Computed values

r²SCAN run on BaCu2 in P6/mmm, (10-12) surface finished: surface energy σ = 0.73 J/m^2
r²SCAN run on PbGeTe2 in R3m, (11-20) surface finished: surface energy σ = 0.27 J/m^2